First-principles data

Si(100)-(2×1), with one OH and one H on each dimer, and every OH on the same side of the row, then modified (OH replaced by Cl: 0.8 per nm²), recoil ejection of SiCl from the surface, kick along the outward normal to the group SiCl as a whole, which has 3 Si-Si bonds to the surface and whose Si lies 2.10 Å below the highest atom, 1.18 nm² cell at 0 K, one trajectory after a recoil of 10.16 eV / r2SCAN molecular dynamics / highest force resisting detachment of SiCl from the surface 4.75 eV/Å / Δz of SiCl at F_max 1.14 angstrom / polar emission angle of SiCl on clearing the surface 38 ° / E_trans,∥(SiCl) on clearing the surface 0.34 eV / KE_rot + KE_vib of SiCl as it clears the surface 0.06 eV / slab KE as the SiCl fragment clears the surface 1.18 eV